Calculated properties

HSE06-D3(BJ)//r2SCAN+rVV10 run on clean InP(110), etch step *InCl + Cl2(g) → *InCl-Cl + Cl (on 1 P), where Cl is shared with In (Cl2 splitting its Cl-Cl bond; once the site has reacted with 1 Cl2), periodic surface cell, 1.47 nm² in area (remark: not checked against measurements) finished: adsorption energy before reaction (negative if bound) = -0.63 eV, reaction energy (from the separated reactants to the product) = -2.31 eV
HSE06 run on zinc-blende ZnS [F-43m], Mg_{i} center (remark: this charge state isn't settled) finished: distance from the Mg atom to its nearest neighbour, S (charge +2) = 2.35 Å
harmonic transition-state theory on rev-vdW-DF2 run on the reaction C2H2* → CHC* + H* on Ru/Si-terminated CsCl-type RuSi(110) precovered with 14.4 Si per nm², 0.97 nm² cell (remark: this method missed its lab check on clean surfaces' barriers; the surface itself rearranges; an adsorbed state may be short-lived; the barrier may be too high, as the path starts above the reactants' lowest state; the barrier may be too low, as DFT didn't follow the whole path) finished: log10 of the forward rate constant in s⁻¹ (200 °C) = -4.9, log10 of the forward rate constant in s⁻¹ (300 °C) = -1.7, log10 of the forward rate constant in s⁻¹ (400 °C) = 0.5
PBEsol ΔSCF on r2SCAN+rVV10 geometries run on bare m-HfO2(-111) surface, Cl atom (bonded to 2 Hf of the surface) of reacted SiMeCl3 (split into CH3Cl2Si (on Hf and O) and Cl (on Hf)), at a coverage of 0.76/nm² (remark: not checked against measurements; other products may be lower) finished: core-level Cl 2p3/2 binding-energy shift (relative to Cl bonded to Si in gaseous SiMeCl3) = -2.62 eV
B3LYP-D4/C-PCM run on fourth transition state in the aqueous cleavage of the Si-N bond of SiF2-NH in the ring SiF2NH(SiH2NH)3 (a cluster model of silicon nitride) by F⁻, 3 further explicit waters, etchant at 1 mol/L, associative path; at this point: Si-N breaks finished: Si-N distance (bond to the leaving group) = 2.868 Å, magnitude of the imaginary frequency = 72 cm-1
GGA-PBEsol run on hydroxylated (101) face of α-cristobalite SiO2 with 4.9 OH nm⁻² present as single silanols, band of the bend of CH bonded to two C (the 4th highest in wavenumber of 8 such; 2 modes per cell) at the reacting site after the step O-H* + SiPh(OMe)3 → O-SiPh(OMe)2* + MeOH, computational cell 1.6 nm² in area (remark: not checked against measurements; another conformer than in r2SCAN+rVV10; the product may have lower forms) finished: infrared intensity (per cell, field normal to the surface) = 0.0 km/mol
HSE06 run on InGaZnO4 (IGZO) [P2/m], W_{Ga} center, Ga and Zn ordered in rows, charge +2, spin 1/2, about Cs symmetry, nucleus: In with 6 O at 2.15 to 2.32 Å, 3.73 Å from the atom with the most spin (remark: sensitive to the k-mesh) finished: quadrupole coupling eQVzz/h of ¹¹⁵In = 221 MHz, field-gradient asymmetry η = 0.49, net spin on the atom (in its Voronoi cell) = 0.006 electrons, net s spin on the atom (in its PAW sphere) = 0.003 electrons, net p spin on the atom (in its PAW sphere) = 0.003 electrons, net d spin on the atom (in its PAW sphere) = 0.001 electrons
DD-RSH-CAM run on ordered PbZr0.5Ti0.5O3 [R3m], vanadium-on-Ti substitution (remark: this charge state isn't settled) finished: distance from the V atom to its nearest neighbour, O (charge +1) = 1.72 Å, displacement of the V atom from the lattice site (charge +1) = 0.06 Å, distance from the V atom to its nearest neighbour, O (charge 0) = 1.68 Å, displacement of the V atom from the lattice site (charge 0) = 0.08 Å, distance from the V atom to its nearest neighbour, O (charge -1) = 2.01 Å, displacement of the V atom from the lattice site (charge -1) = 0.10 Å